Computed values

hexagonal Yb₇Au₃ [No. 186], neutral ytterbium self-interstitial, 40-atom supercell | GGA-PBEsol (remark: doubtful: the average over energy may be far from the value at the Fermi level itself, and can even change the other way) | D(E) averaged from about 0.4 eV below to about 0.4 eV above EF 5.652 states/eV per atom
orthorhombic TiTa₆W₅ [No. 71], neutral tantalum vacancy (next to 1 Ti and 7 W), 24-atom supercell | r2SCAN+SOC | D(E) averaged from about 0.4 eV below to about 0.4 eV above EF 0.913 states/eV per atom
orthorhombic UCo₂Si₂ [No. 69], neutral uranium vacancy, 30-atom supercell | r²SCAN | D(E) averaged from about 0.4 eV below to about 0.4 eV above EF 0.708 states/eV per atom | spin polarization around the Fermi energy -14.85 % | total spin moment per cell 0.762 μ_B | highest spin moment of any atom 2.060 μ_B
RuGa [P4/mmm], In substituting for Ga, under -1.5% of biaxial strain in the (001) plane, 25% In | LDA | D(E) averaged from about 0.4 eV below to about 0.4 eV above EF 0.880 states/eV per atom
tetragonal BaPt₄Si₄ [No. 87], lanthanum-on-barium substitution, site fraction 1/4 | vdW-DF | D(E) averaged from about 0.4 eV below to about 0.4 eV above EF 0.329 states/eV per atom
orthorhombic Mg₅PdZn₂ [No. 69], nickel-on-palladium substitution, site fraction 1/4 | r²SCAN | D(E) averaged from about 0.4 eV below to about 0.4 eV above EF 0.315 states/eV per atom
tetragonal Sr₂Pt₄Zn₃Al [No. 115], copper-on-platinum substitution (site 2 of 3), doped with 5% copper | HSE | D(E) averaged from about 0.4 eV below to about 0.4 eV above EF 0.292 states/eV per atom
trigonal TaSnS₃Se [No. 156], chlorine-on-sulfur substitution (site 2 of 3), site fraction 1/12 | HSE06+D3(BJ) | D(E) averaged from about 0.4 eV below to about 0.4 eV above EF 0.330 states/eV per atom